First-principles data

According to HSE06@PBE, SnSe₂O₆ (Pa3̄, no. 205) ([001] axis strained uniaxially by -1.5%) has a computed bandgap energy of 4.72 eV.

According to PBEsol, CsO₃Cl (Pnma, no. 62) ((001) biaxial strain, ε = +3.6%) has a computed bandgap energy of 5.56 eV.

At the r2SCANh level, InLuO3 (R32) shows a computed bandgap energy of 3.67 eV.

According to PW91, CoAg (P6̄m2, no. 187) ([112̄0] axis strained uniaxially by -1%) has a computed bandgap energy of 0.00 eV.